First-principles data

Calculations on the complex formed by substitutional F on the O site and substitutional Li on the Zn site in indium gallium zinc oxide (InGaZnO4) (P2/m) (Ga and Zn ordered in rows, charge +2, spin 1, on the O site with 3 In and 1 Zn at a mean 2.12 Å, about C1 symmetry, nucleus: Ga with 5 O at 1.85 to 2.09 Å, 1.97 Å from the atom with the most spin, mean of 2 alike) with HSE yield a ⁶⁹Ga quadrupole coupling constant of 22.3 MHz, an asymmetry parameter η of 0.71, a local spin population from Voronoi analysis of -0.011 electrons, an integrated s spin density inside the atomic PAW sphere of -0.004 electrons, a p-orbital spin population in the atom's PAW sphere of -0.009 electrons and an atomic d spin population ρd (PAW sphere) of -0.001 electrons.

With DD-PBE0 on HSE06 geometries, we obtain for substitutional Na on the Ga site in beta-Ga2O3 (C2/m) (charge -1, spin 1/2, on the Ga site with 6 O at a mean 2.00 Å, about C1 symmetry, nucleus: Ga with 4 O at 1.81 to 1.90 Å, 1.9 Å from the atom with the most spin) a ⁶⁹Ga quadrupole coupling constant of 26.7 MHz and a local spin population from Voronoi analysis of -0.005 electrons.

Calculations on Ge on Ga's site next to a vacancy of Ga in wurtzite GaN (P63mc) (charge 0, spin 1, about C1 symmetry, nucleus: Ga with 4 N at 1.92 to 1.95 Å, 1.92 Å from the atom with the most spin, the lower in isotropic coupling's size of 2 such) with HSE yield a ⁶⁹Ga quadrupole coupling constant of 11.4 MHz, an asymmetry parameter η of 0.72, a local spin population from Voronoi analysis of -0.005 electrons, an integrated s spin density inside the atomic PAW sphere of -0.006 electrons, a p-orbital spin population in the atom's PAW sphere of -0.011 electrons and an atomic d spin population ρd (PAW sphere) of 0.009 electrons.